Within DFT-LDA, CdAs2O6 in P-31m (+1.5% biaxial strain in the (0001) plane, other dimensions held) is found to have an elastic strain energy of 7.014 meV per atom and a half-trace of the in-plane stress tensor (compression negative) of 6.647 GPa.

ordered Sc0.5In0.5N in R-3m (+1.2% equibiaxial strain in (0001)) was studied in WC, where its elastic strain energy equals 4.556 meV per atom and its half-trace of the in-plane stress tensor (compression negative) equals 4.963 GPa.

CrO3 (chromium trioxide) in Ama2 (+0.75% [001] uniaxial strain) was studied in DFT-LDA, where its elastic strain energy equals 0.023 meV per atom and its stress along the uniaxial loading direction (positive for tension) equals 0.078 GPa.

Cd7ZnS4Te4 in R3m (+3% [0001] uniaxial strain, lateral dimensions fixed) was studied in GGA-PBEsol, where its elastic strain energy equals 6.079 meV per atom and its stress along the uniaxial loading direction (positive for tension) equals 2.480 GPa.

ordered Mg0.5Zn0.5O in P3m1 (+2% equibiaxial strain in (0001)) was studied in rigid-ion Morse (force field), where its elastic strain energy equals 3.590 meV per atom and its half-trace of the in-plane stress tensor (compression negative) equals 2.009 GPa.

Within GGA-PBEsol, Cu2InAlO4 in P-6m2 (+2% [0001] uniaxial strain) (remark: doubtful) is found to have an elastic strain energy of 5.199 meV per atom.

Within SevenNet-0 (machine-learned potential), Sr2HfTiO6 in Amm2 (-0.8% biaxial strain in the (010) plane) is found to have an elastic strain energy of 1.494 meV per atom and a half-trace of the in-plane stress tensor (compression negative) of -2.255 GPa.

Within GGA-PBEsol, ordered Sc0.5Al0.5N in P4/mmm (+2% [100] uniaxial strain, lateral dimensions fixed) is found to have an elastic strain energy of 5.378 meV per atom and a stress along the uniaxial loading direction (positive for tension) of 9.198 GPa.

Within GGA-PBEsol, K3NbO8 in I-42m (+1% equibiaxial strain in (110)) is found to have an elastic strain energy of 0.139 meV per atom and a half-trace of the in-plane stress tensor (compression negative) of 0.395 GPa.

Sr2RuNbO6 in P4/mmm (-1.5% equibiaxial strain in (001)) was studied in MACE-MPA-0 (machine-learned potential), where its elastic strain energy equals 5.416 meV per atom and its half-trace of the in-plane stress tensor (compression negative) equals -4.472 GPa.

Within MACE-MPA-0 (machine-learned potential), Si2GeSn in P-4m2 (-1% uniaxial strain along [001]) is found to have an elastic strain energy of 0.478 meV per atom and a stress along the uniaxial loading direction (positive for tension) of -0.615 GPa.

WMoS3Se in Cm (+6.75% shear deformation between [001] and [010]) was studied in r2SCAN+D3(BJ), where its elastic strain energy equals 23.13 meV per atom and its shear component of the stress tensor equals 5.872 GPa.

Within r2SCAN meta-GGA, K4ZnAsP in R3m (+1.5% [11-20] uniaxial strain) is found to have an elastic strain energy of 0.625 meV per atom and a stress along the uniaxial loading direction (positive for tension) of 0.415 GPa.

monoclinic zirconium dioxide in P2_1/c (-1.5% equibiaxial strain in (010)) was studied in GGA-PBE, where its elastic strain energy equals 4.458 meV per atom and its half-trace of the in-plane stress tensor (compression negative) equals -3.620 GPa.

PtS2 in P-3m1 (-1.5% uniaxial strain along [11-20], other dimensions held) was studied in MACE-MPA-0+D3(BJ) (machine-learned potential) (remark: doubtful: it relaxed to a cell whose proportions differ from the given one's by over 8%), where its elastic strain energy equals 2.535 meV per atom and its stress along the uniaxial loading direction (positive for tension) equals -3.030 GPa.

Within GGA-PBEsol, TaSbV2O10 in P4 (+0.8% equibiaxial strain in (001)) is found to have an elastic strain energy of 0.333 meV per atom and a half-trace of the in-plane stress tensor (compression negative) of 0.985 GPa.